Simulation summary

Within PET-OMat-S (machine-learned potential), HfRuPtSi2 in I-4m2 (remark: without LO-TO splitting) is found to have a top zone-centre optical mode of 558 cm⁻¹.